Simulation summary

According to TASK on r²SCAN+rVV10 geometries, 2H-WSe2 (space group P63/mmc) with Ru replacing 4.17% of the W atoms (6.7×10²⁰ cm⁻³) (bulk, supercell with neutral dopants, fixed undoped r2SCAN+rVV10 lattice, Wyckoff site symmetry mm2, spin-orbit coupling omitted) (remark: not checked against measurements; another form is close in energy, and other methods may prefer it; one dopant per cell can't show mixed charge states) has a number of free carriers per dopant in the host's bands of 0.00.

According to r2SCAN, InP:Sc (F-43m, N_Sc = 3.1×10²⁰ cm⁻³, 1.56% of In sites) (periodic dopant array, charge state q = 0, cell fixed to the undoped r2SCAN+rVV10 lattice, no SOC) (remark: not checked against measurements) has a number of free carriers per dopant in the host's bands of 0.00.

According to LAK on r²SCAN geometries, As-doped GaN (P63mc, 6.25% of N sites substituted, 2.7×10²¹ cm⁻³) (periodically doped with neutral impurities, r2SCAN cell parameters from before doping, excluding SOC) (remark: not checked against measurements) has a number of free carriers per dopant in the host's bands of 0.00.

According to r2SCAN, Zn2SnO4 (P4122), with 12.5% of Sn replaced by Ce (1.5 × 10^21 cm^-3) (periodically doped with neutral impurities, r2SCAN cell parameters from before doping, excluding SOC) (remark: not checked against measurements) has a number of free carriers per dopant in the host's bands of 0.00.

At the LAK on r²SCAN+rVV10 geometries level, 2H-WSe2 (P63/mmc) with Os on 4.17% of the W sites (6.7×10²⁰ cm⁻³) (bulk layered crystal, periodic array of neutral dopants, at the undoped r2SCAN+rVV10 lattice, site symmetry mm2, no spin-orbit coupling) (remark: not checked against measurements; one dopant per cell can't show mixed charge states) shows a number of free carriers per dopant in the host's bands of 0.00.

At the LAK on r²SCAN geometries level, InSb (F-43m) with B on 3.12% of the In sites (4.5×10²⁰ cm⁻³) (periodic array of neutral dopants, at the undoped r2SCAN+rVV10 lattice, no spin-orbit coupling) (remark: not checked against measurements) shows a number of free carriers per dopant in the host's bands of 0.00.

According to LAK on r²SCAN+rVV10 geometries, 2H-MoS2 (space group P63/mmc) with Br replacing 1.56% of the S atoms (5.8×10²⁰ cm⁻³) (bulk layered crystal, periodic neutral dopants, undoped r2SCAN+rVV10 lattice, site symmetry m, no SOC) (remark: not checked against measurements; another form is close in energy, and other methods may prefer it; one dopant per cell can't show mixed charge states) has a number of free carriers per dopant in the host's bands of 0.00.